DFT results

With HSE03, we obtain for a thin film exposing the (010) face of Fe-Pd compound FePd5 (thickness of about 11 Å, with substitution of the outermost Pd by Cu) a magnetic moment per atom of 0.67 μ_B/atom. With DD-r2SCANH, we obtain for a neutral O interstitial in KInW2O8 (space group P-3m1) (36-atom cell) a calculated widest gap in the density of states around EF of 7.543 eV and a calculated highest occupied to lowest unoccupied eigenvalue gap of 7.543 eV. Calculations on Al_Mg in hexagonal Mg-Y-Zn compound MgYZn4 (space group P6/mmm) (sublattice concentration 1/6) with r2SCAN+D3(BJ) yield a ΔE_sub of 0.10 eV. Calculations on Cr substituting for Mo in Zr3MoSi2 (space group Pmc21) (1 in 4) with PBEsol yield a ΔE_sub of 1.05 eV. Calculations on V_N^0 (next to 3 Mo, 2 Ta and 1 W) in monoclinic TaWMo2N4 (tantalum tungsten molybdenum nitride) (space group C2) (24 atoms/cell) with MS1 yield a density of states within about 0.4 eV of the Fermi energy of 0.398 states/eV per atom. Calculations on the (110) surface plane of tetragonal Ta-Rh-Al compound TaRh4Al5 (space group P4/mmm) (8.3 Å thick film) with HSE06 yield a density of states within about 0.2 eV of the Fermi energy of 0.390 states/eV per atom. With r2SCAN, we obtain for Cu_i^0 in cubic Ca6TiO8 (calcium titanium oxide) (space group Fm-3m) (30 atoms/cell) a net spin magnetic moment per cell of 1 μB and a highest spin moment of any atom of 0.214 μB. With LDA, we obtain for a neutral Mg vacancy (site 1 of 3) in Mg6CrMnO8 (space group P4/mmm) (32-atom cell) a density of states within about 0.4 eV of the Fermi energy of 0.073 states/eV per atom, a spin polarization ratio near the Fermi energy of 99.94 %, a net spin magnetic moment per cell of 16 μB and a highest spin moment of any atom of 4.492 μB. Calculations on Bi_As (site 2 of 2) in orpiment (As2S3) (sublattice concentration 1/16) with HSE06+D3(BJ) (remark: doubtful: it includes the strain energy of another functional's geometry) yield a ΔE_sub of -0.26 eV. With r2SCAN+SOC, we obtain for the (10-11) surface plane of rhombohedral Ir-Cu compound Ir3Cu2 (space group R-3m) (9.2 Å thick film) a work function Φ of 5.08 eV. Calculations on LiAg3Ru2O6 (space group C2/m) with HSE06 yield a highest spin moment of any atom of 1.370 μB. With PET-MAD-S 1.6 (machine-learned potential), we obtain for the (100) surface plane of tetragonal SnZn2Sb2 (tin zinc antimonide) (space group I4cm) (16.6 Å thick film) a surface energy of 0.39 J m⁻². Calculations on a neutral Mo vacancy in MoCr4Ir (space group F-43m) (24-atom cell) with r2SCAN yield an average nearest-neighbor outward relaxation at the defect site of -0.021 Å and a displacement d_max of the most displaced host atom of 0.030 Å. With PBEsol, we obtain for zinc-blende MgSe an effective mass of electrons of 0.18 m_0. With HSE06, we obtain for a thin film exposing the (100) face of Li5CuO4 (lithium copper oxide) (~10 Å thick, indexed on the ordered crystal's axes) an ionization potential (IP) of 5.29 eV. With PBEsol, we obtain for the (100) surface plane of orthorhombic InGaAl3P5 (indium gallium aluminum phosphide) (space group Imm2) (3.9 Å thick film) an electron affinity χ of 3.92 eV.